First-principles data

Crystal  Symmetry  Case  Method  Theoretical E$_g$ [eV]
NbRuCu  I4mm  -  HSE  0.0
SrPtCuGa$_2$  P4/nmm, No. 129  +1.5% biaxial strain in the (001) plane  HSE  0.0
YRuPO  P4/nmm  -0.5% biaxial strain in the (001) plane  HISS  0.0
SrNiPb$_2$  Cmcm, No. 63  at 4.5 GPa  vdW-DF-cx  0.0